First-principles data

Calculations on CuCo2Sn2 (space group Pmma) with PBEsol yield a longest Sn bond length in the first coordination shell of 2.780 Å.

With r²SCAN, we obtain for ordered Sn0.75Ge0.25Te (space group P2/c) (-1.5% uniaxial strain along [001]) a longest Sn bond length in the first coordination shell of 3.384 Å and an average transverse strain of 0.356 %.

With r²SCAN, we obtain for Cd2Sn2SiO8 (space group C2/m) (at 10 GPa) a longest Sn bond length in the first coordination shell of 2.262 Å and a ΔV/V_0 of -9.515 %.

Calculations on Pb3Ti2SnO9 (space group Cm) (-1.5% uniaxial strain along [001]) with r²SCAN yield a longest Sn bond length in the first coordination shell of 2.147 Å and an average transverse strain of 0.334 %.

Calculations on ordered Ag2Cd0.5Hg0.5SnS2Se2 (space group P1) (at 2 GPa) with HSE06 yield a longest Sn bond length in the first coordination shell of 2.531 Å and a ΔV/V_0 of -3.599 %.

Calculations on SnGeSe2 (space group C2/m) (+2% uniaxial strain along [0001]) with r²SCAN yield a longest Sn bond length in the first coordination shell of 2.990 Å and an average transverse strain of -0.617 %.

With r²SCAN, we obtain for SnPtS2Te2 (space group Imm2) a longest Sn bond length in the first coordination shell of 2.915 Å.

With PBEsol, we obtain for Ir3Sn4 (space group C2/m) (-1.2% uniaxial strain along [100]) a longest Sn bond length in the first coordination shell of 3.010 Å and an average transverse strain of 0.367 %.

Calculations on Sn3HfSSe7 (space group Cm) (+0.5% uniaxial strain along [010]) with r2SCAN+rVV10 yield a longest Sn bond length in the first coordination shell of 2.763 Å and an average transverse strain of -0.146 %.

With PBEsol, we obtain for Co3Cu3Sn2 (space group Pmmm) (-2% uniaxial strain along [010]) a longest Sn bond length in the first coordination shell of 2.648 Å and an average transverse strain of 0.757 %.

Calculations on Cu2HgSnS2Se2 (space group P1) with r²SCAN yield a longest Sn bond length in the first coordination shell of 2.588 Å.

Calculations on Pb2Sn2S3Te (space group Pmm2) (-3.6% uniaxial strain along [100]) with r²SCAN yield a longest Sn bond length in the first coordination shell of 3.335 Å and an average transverse strain of 1.433 %.

With PBEsol, we obtain for Sn6TeSe (space group Pmm2) (-0.8% biaxial strain in the (010) plane) a longest Sn bond length in the first coordination shell of 3.101 Å and a lattice strain Δd/d_0 of the (010) planes of 0.333 %.

With r²SCAN, we obtain for ordered ScSn0.75Ge0.25 (space group Pmm2) (-2% uniaxial strain along [001]) a longest Sn bond length in the first coordination shell of 3.204 Å and an average transverse strain of 0.338 %.

Calculations on Hf2SnO (space group Fdd2) (at 6 GPa) with r²SCAN yield a longest Sn bond length in the first coordination shell of 3.284 Å and a ΔV/V_0 of -4.009 %.

Calculations on Ti3Sn2N5 (space group C2/m) (-2% biaxial strain in the (010) plane) with r²SCAN yield a longest Sn bond length in the first coordination shell of 2.310 Å and a lattice strain Δd/d_0 of the (010) planes of 0.677 %.

Calculations on Pb2SnNb3O9 (space group Cmmm) with r²SCAN yield a longest Sn bond length in the first coordination shell of 2.878 Å.

With r²SCAN, we obtain for Sn3Bi2Se3Te3 (space group C2/m) (+1% biaxial strain in the (010) plane) a longest Sn bond length in the first coordination shell of 3.205 Å and a lattice strain Δd/d_0 of the (010) planes of -0.258 %.

With r²SCAN, we obtain for AgSnTlS3 (space group Cmcm) (+0.8% biaxial strain in the (001) plane) a longest Sn bond length in the first coordination shell of 3.040 Å and a lattice strain Δd/d_0 of the (001) planes of -0.459 %.

With r²SCAN, we obtain for SnSbSe2 (space group P21/m) (-1% biaxial strain in the (001) plane) a longest Sn bond length in the first coordination shell of 3.317 Å and a lattice strain Δd/d_0 of the (001) planes of 0.717 %.

Calculations on α-tin monosulfide (space group Pnma) (-1.6% biaxial strain in the (001) plane) with r²SCAN yield a longest Sn bond length in the first coordination shell of 2.646 Å and a lattice strain Δd/d_0 of the (001) planes of 2.430 %.

Calculations on ordered SnS1.5Se0.5 (space group C2/m) (+1% biaxial strain in the (001) plane) with r2SCAN+D3(BJ) yield a longest Sn bond length in the first coordination shell of 2.690 Å and a lattice strain Δd/d_0 of the (001) planes of -0.673 %.

With r2SCAN+rVV10, we obtain for Sn2PtSe6 (space group C2/m) (+2% biaxial strain in the (001) plane) a longest Sn bond length in the first coordination shell of 2.742 Å and a lattice strain Δd/d_0 of the (001) planes of -2.119 %.

Calculations on Sn3SeTe2 (space group C2/c) (-0.8% biaxial strain in the (001) plane) with r²SCAN yield a longest Sn bond length in the first coordination shell of 3.238 Å and a lattice strain Δd/d_0 of the (001) planes of 0.845 %.

With r²SCAN, we obtain for SnGe (space group C2/m) (-0.8% biaxial strain in the (001) plane) a longest Sn bond length in the first coordination shell of 2.831 Å and a lattice strain Δd/d_0 of the (001) planes of 0.537 %.

With HSE06+D3, we obtain for HfSnS4 (space group C2/m) (-1.5% biaxial strain in the (100) plane) a longest Sn bond length in the first coordination shell of 2.585 Å and a lattice strain Δd/d_0 of the (100) planes of 0.808 %.

Calculations on SnSeO5 (space group C2/c) (at 3 GPa) with r²SCAN yield a longest Sn bond length in the first coordination shell of 2.134 Å and a ΔV/V_0 of -4.717 %.

Calculations on La3Li2Sn2 (space group Immm) with r²SCAN yield a longest Sn bond length in the first coordination shell of 2.735 Å.